DFT results

[DFT (PBEsol)] Mn substituting for Ni at the Σ7 (321)[-111] symmetric tilt grain boundary in CsCl-type NiAl, 1.09 solute atoms per nm² (remark: not checked against measurements): ΔE_seg, most stable site, referenced to the like site in bulk NiAl (negative for binding) = -0.26 eV